Crystal, Space group, Case, Method, Remark, Result
In2GaPAs2, I-4m2, -, GGA-PBEsol, -, enthalpy of formation -0.22 eV atom⁻¹
zinc aluminum selenide (ZnAl2Se4), I-42m, -, r²SCAN, -, enthalpy of formation -0.98 eV atom⁻¹
ordered In0.25Ga0.25Al0.5Sb, Cm, -, TASK, -, hole effective mass mh* harmonically averaged over directions 0.158 mₑ
zirconium disilicide (ZrSi2), Cmcm, -1% biaxial strain in the (001) plane, GGA-PBEsol, -, minimum optical phonon frequency ω_min at the Γ point (imaginary modes negative) 162.8 cm^-1
ZnC4H4Se3S, P1, -, r²SCAN, doubtful, hole effective mass mh* harmonically averaged over directions 2.412 mₑ
ordered SrGaAlTe0.5S3.5, Cm, -, r²SCAN, doubtful, hole effective mass mh* harmonically averaged over directions 1.671 mₑ
ZrAgCuSn, F-43m, -, GGA-PBEsol, -, mean atomic volume 17.8 Å^3/atom
Ga2AlPSb2, I-4m2, -, PET-MAD-S 1.6 (machine-learned potential), -, enthalpy of formation -0.27 eV atom⁻¹
Y2LuRu2In, I4/mmm, -, r²SCAN, -, D_calc 8.647 g cm⁻³; ⟨dNN⟩ 2.949 Å; cell length a 4.863 Å; lattice parameter c 21.76 Å; avg. distance from Y to its 13 NNs 3.168 Å; avg. distance from Lu to its 13 NNs 3.195 Å
BaCdNi2, R-3m, -, GGA-PBEsol, -, minimum optical phonon frequency ω_min at the Γ point (imaginary modes negative) 51.28 cm^-1
S2SeSr3, P-3m1, -, r²SCAN, -, bulk modulus B0 50 GPa
Ba2TlNbO6, I4/m, -, GGA-PBEsol, -, enthalpy of formation -2.44 eV atom⁻¹
LuOPZn, R-3m, -, PET-OMat-S (machine-learned potential), -, mean atomic volume 15.9 Å^3/atom
TaPd, P4/nmm, -1.5% biaxial strain in the (001) plane, GGA-PBEsol, -, minimum optical phonon frequency ω_min at the Γ point (imaginary modes negative) 135.2 cm^-1
Ba2IrO3, Immm, -, GGA-PBEsol, -, mean atomic volume 16.9 Å^3/atom
Ba2CuAu, P63/mmc, -, GGA-PBEsol, -, minimum optical phonon frequency ω_min at the Γ point (imaginary modes negative) 11.99 cm^-1